Calculated properties

At the transition-state theory on ωB97M-V//r2SCAN+rVV10 with a CCSD(T) cluster correction level, the ligand transfer F* + BBr3 → Br* + BFBr2, which hands Br to a top Si atom (originally bonded to 3 O and 1 F) on F-covered amorphous SiO2 (4.1 F atoms/nm²) (1.45 nm² surface cell) (remark: r2SCAN+rVV10 missed its lab check on barriers; one patch of a glass that a learned potential made; the surface is metastable, as it has a lower form) shows a common logarithm of the reaction frequency per free site in s⁻¹ at 150 °C, gas supplied at 1 Torr of -14.8, a common logarithm of the reaction frequency per free site in s⁻¹ at 250 °C, gas supplied at 1 Torr of -11.9, a common logarithm of the reaction frequency per free site in s⁻¹ at 350 °C, gas supplied at 1 Torr of -9.9, a log10 of the rate constant (s⁻¹) from the adsorbed state at 150 °C of -8.9, a log10 of the rate constant (s⁻¹) from the adsorbed state at 250 °C of -4.9 and a log10 of the rate constant (s⁻¹) from the adsorbed state at 350 °C of -2.2.

At the transition-state theory on r2SCAN+rVV10 level, the reaction SiHCl3(g) → SiHCl2* + Cl* (dissociative adsorption) at two top atoms that face each other across a trough (bare Si and bare Si) on H/Si(110) surface, H-covered everywhere but the reaction site (1.25 nm² surface cell) (remark: this method missed its lab check on barriers) shows a log10 of the number of barrier crossings per second per free site from the gas at 1 Torr, 400 °C of 0.2, a log10 of the number of barrier crossings per second per free site from the gas at 1 Torr, 600 °C of 0.6, a log10 of the number of barrier crossings per second per free site from the gas at 1 Torr, 800 °C of 0.8, a log10 of the number of barrier crossings per second per free site from the gas at 1 Torr, 1000 °C of 1.0, a log10 of the rate constant in s⁻¹ from the adsorbed state at 400 °C of 9.2 and a log10 of the rate constant in s⁻¹ from the adsorbed state at 600 °C of 9.9.

According to transition-state theory on HSE06-D3(BJ)//r2SCAN+rVV10 with a CCSD(T) cluster correction, the etch step (*Ge)2(*GeBr)GeBr + H2O(g) → (*Ge)2(*GeBr)Ge(OH) + HBr(g) (H2O replacing Br) on Br-terminated Ge(100)-(2×1) (one Br per dimer atom) (1.28 nm² surface cell) (remark: r2SCAN+rVV10 missed its lab check on barriers) has a decadic logarithm of the barrier-crossing frequency per vacant site in s⁻¹ from the gas at 1 Torr and 25 °C of -11.8, a decadic logarithm of the barrier-crossing frequency per vacant site in s⁻¹ from the gas at 1 Torr and 250 °C of -5.9, a decadic logarithm of the barrier-crossing frequency per vacant site in s⁻¹ from the gas at 1 Torr and 600 °C of -2.7, a log10 of the rate constant in s⁻¹ for reaction from the adsorbed state at 25 °C of -7.8, a log10 of the rate constant in s⁻¹ for reaction from the adsorbed state at 250 °C of 0.7 and a log10 of the rate constant in s⁻¹ for reaction from the adsorbed state at 600 °C of 5.2.